* Li2MgTl (Fm-3m, cubic), r2SCAN-relaxed structure: HSE06 + Boltzmann transport with a constant relaxation time (remark: the same calculation in r2SCAN missed its lab check on Hall coefficients for a constant mean free path) normal Hall coefficient at 295 K (low field, negative for n-type conduction) 0.683 ×10⁻¹⁰ m³/C
* Ta-substituted SrTiO3 perovskite (2 Ta replacing Ti, 1 Sr vacancy, 4-f.u. cell), lowest-energy configuration found, zero stress, space group C2, pseudocubic axes with a ≤ b ≤ c: r2SCAN+rVV10 (remark: not checked against measurements; its symmetry isn't settled) a 3.912 Å, b-axis lattice constant 3.927 Å, c lattice parameter 3.927 Å, volume per formula unit 60.33 Å3, average cation–anion–cation bond angle between linked octahedra 171.9 deg
* interstitial H near the interface of Al2O3 on GaN(0001), 3.7 Å into the amorphous Al2O3 from interface 1, the Ga face, (0001), of GaN against Al2O3, bonded to 1 O at charge +1, bonded to 1 Al at charge -1: HSE06 (remark: one site in one model; this method missed its lab check) 1H isotropic hyperfine interaction at the main spin-bearing atom, charge state 0 815.4 MHz
* the reaction cyclo[C(C)CCC(CC)CHCH]* → cyclo[C(C)CCC(C)CHCH]* + C* on Ru(10-15): rev-vdW-DF2 (remark: not checked against measurements) ΔE of reaction with adsorbates at infinite separation 0.14 eV